{"formula": "Hf4IrAu", "sg": "P4/mmm", "xc": "PET-OMat-S (machine-learned potential)", "atomic volume [Å³ per atom]": 20}
{"formula": "CsLi2SbBr6", "sg": "R-3", "xc": "PBEsol", "low-frequency dielectric constant": 10}
{"formula": "Ti6ZrMoC4", "sg": "R3m", "xc": "PBEsol", "theoretical E_gap [eV]": 0.0}
{"formula": "MnO", "sg": "Cmc21", "case": "-3% biaxial strain in the (001) plane", "xc": "PBEsol+SOC", "magnetic moment [Bohr magnetons per atom]": 0.0}
{"formula": "BaGeO3", "sg": "R-3", "case": "+0.5% (11-20) biaxial strain", "xc": "PBEsol", "strain energy [meV atom⁻¹]": 0.332, "mean biaxial stress (tension positive) [GPa]": 0.752}
{"formula": "Sc2ZnO4", "sg": "R3m", "case": "pressurized to 4 GPa", "xc": "r2SCAN", "lattice constant a [Å]": 3.350, "lattice constant c [Å]": 25.79, "crystal density [g/cm^3]": 4.357, "mean NN distance [Å]": 1.997, "shortest O nearest-neighbour distance [Å]": 1.934, "longest O bond length in the first coordination shell [Å]": 2.167}
{"formula": "B2 PdAl", "sg": "Pm-3m", "case": "+1.12% shear strain between [110] and [001]", "xc": "AM05", "density of states within about 0.2 eV of the Fermi energy [states/eV per atom]": 0.316, "mean Fermi velocity ⟨v_F⟩ [10⁵ m/s]": 10.40, "strain energy [meV atom⁻¹]": 0.510, "shearing stress [GPa]": 1.084}
{"formula": "Cd3Ga3Sb3SeS2", "sg": "Cm", "xc": "MACE-MPA-0 (machine-learned potential)", "bulk elastic modulus [GPa]": 46}
{"formula": "ordered CdBr1.25Cl0.75", "sg": "Pm", "xc": "rVV10", "modulus of rigidity (Hill average) [GPa]": 9.99, "E_Hill [GPa]": 26.19, "max. Γ phonon freq. (computed cell) [1/cm]": 207.4, "energy relative to the composition-weighted average of CdBr2 and CdCl2 in their R-3m forms [meV atom⁻¹]": 3.368, "Poisson's ratio (Voigt–Reuss–Hill average)": 0.311}
{"formula": "InGa2AsBi2", "sg": "I-4m2", "xc": "r2SCAN", "atomic volume [Å³ per atom]": 31}
{"formula": "LiAgTa2O6", "sg": "R3", "xc": "B3LYP", "energy relative to the composition-weighted average of LiTaO3 and AgTaO3 in their R3c forms [meV atom⁻¹]": 26.04}
{"formula": "Ca2AlGaNb2O10", "sg": "C2", "xc": "PBEsol", "remark": "without LO-TO splitting", "top zone-centre optical mode [1/cm]": 888}
{"formula": "Mo4Rh", "sg": "R-3m", "xc": "r2SCAN", "crystal density [g/cm^3]": 10.53, "mean NN distance [Å]": 2.604, "lattice constant a [Å]": 4.443, "lattice constant c [Å]": 13.47, "mean distance between the molybdenum site and the 8 closest atoms [Å]": 2.703}
{"formula": "Cs2HgSnTe4", "sg": "I-42m", "xc": "LDA", "average electron effective mass [m₀]": 0.25}
{"formula": "Y2SnSe", "sg": "R-3m", "xc": "PET-OMat-S (machine-learned potential)", "atomic volume [Å³ per atom]": 27}
{"formula": "ZrSe2I2", "sg": "C2/m", "xc": "HSE06+D3", "remark": "without LO-TO splitting", "top zone-centre optical mode [1/cm]": 333}